{"compound": "gas-phase reaction Si(OCH3)3(CH2CH2CH3) + Si(OH)2(OSiH3)2 → Si(OCH3)2(CH2CH2CH3)(OSi(OH)(OSiH3)2) + CH3OH", "system": "second reactant: a molecular model of a geminal silanol; surface modeled: silica", "method": "ωB97M-V//ωB97X-D3(BJ)", "Eckart tunneling factor at the highest transition state (100 °C)": 1.6, "Eckart tunneling factor at the highest transition state (200 °C)": 1.3, "Eckart tunneling factor at the highest transition state (300 °C)": 1.2, "Eckart tunneling factor at the highest transition state (400 °C)": 1.2}
{"compound": "bare monoclinic HfO2(001)", "system": "surface Hf atom (bonded to 5 O, and to Cl of the adsorbate; 0.9 Å below the adsorbate-free surface's top heavy atom; one of 2 alike) beside reacted TiCl4 (split into Cl3Ti (on Hf and O) and Cl (on Hf)), coverage 0.95 per nm²", "method": "PBEsol ΔSCF on r2SCAN+rVV10 geometries", "remark": "its lab check passed, but had no case like this; the surface is metastable, as it has a lower form; other products may be lower; less sure for a transition metal in a compound", "core-level Hf 4f7/2 binding-energy shift (relative to the substrate's own line) [eV]": -0.15}
{"compound": "SrPt2As2", "space_group": "P4/nmm", "system": "r2SCAN structure", "method": "r2SCAN + SOC + Boltzmann transport with a constant mean free path", "remark": "the same calculation in r2SCAN missed its lab check; so anisotropic that a polycrystal's value can lie far from the mean", "apparent carrier density from the size of the mean Hall coefficient at 295 K [×10²² cm⁻³]": 4.69, "Hall mobility at 295 K per nm of mean free path [cm²/(V s)]": 0.754}
{"compound": "amorphous GaZnO_x (Ga/Zn = 1/2)", "system": "Ga atom (bonded to 4 O at 1.80 to 1.87 Å) (the 3rd highest in coupling of 3 such), defect-free, quenched sample 2", "method": "HSE06 on r2SCAN geometries", "remark": "such values missed their lab check; a learned potential made the glass", "quadrupole coupling C_Q of ⁷¹Ga [MHz]": -18.4}